Formula & Space group & Theory & Shear modulus [GPa] & Young's modulus [GPa] & Poisson ratio & Density [g/cm³] & Hydrostatic bulk modulus [GPa] & Universal anisotropy index & lab value \\
\hline
Ba2 La1 Pd9 & R-3m & r²SCAN & 31.8 & 86.5 & 0.36 & 9.52 & 102 & 0.36 & - \\
As1 Be1 Na1 & P6_3/mmc & r²SCAN & 37.6 & 89.4 & 0.19 & 3.17 & 41.1 & 2.2 & density = 3.16 g/cm³ (Ni2In type, directly measured density) \\